Computed values

PBEsol gives diffusion of the Ru self-interstitial along the Σ9 (221)[1-10] symmetric tilt grain boundary in CsCl-type RuAl (remark: not checked against measurements) an energy of the defect at the boundary minus that of the same defect in bulk RuAl of -4.35 eV.